Calculations on monoclinic AlZnNi$_3$Sr (P2/m) with GGA-PBEsol yield a lowest ω$_{opt}$(Γ) (< 0 if imaginary) of 115.5 cm⁻¹, an EPC constant λ of 0.272 and an electron MFP at room temperature of 8.142 nm.
Calculations on ZrNi5As (P4/mmm) with r²SCAN yield a ρ$_{calc}$ of 8.348 g/cm³, a mean NN distance of 2.426 Å, an a of 3.732 Å, a cell parameter along the c axis of 6.563 Å and a first-shell ⟨d⟩ at the Ni site of 2.611 Å.
Calculations on monoclinic ordered MgS$_{0.25}$Te$_{0.5}$Se$_{0.25}$ (Pm) with LDA+SOC yield a polycrystalline shear wave velocity of 2.032 km s⁻¹ and a θ$_D$ from the mean sound velocity of 225.1 K.
Calculations on orthorhombic LuSbO$_4$ (Cmmm) (in the unit cell of ScSbO$_4$) with HSE yield a calculated E$_{gap}$ of 3.7 eV.
Calculations on tetragonal Al$_2$Zn$_2$Ca (P4/nmm) with LDA yield an atomic volume of 18 A^3/atom.
Calculations on orthorhombic ZnLaSi (Pmmm) with GGA-PBEsol yield an atomic volume of 22 A^3/atom.
Calculations on tetragonal ordered Ta$_{0.5}$Nb$_{0.5}$W$_3$ (P4/mmm) with GGA-PBEsol yield a room-temperature resistivity of 5 μΩ·cm.
With r²SCAN, we obtain for SrCaAuSb (F-43m) a heat of formation of -1.0 eV/atom.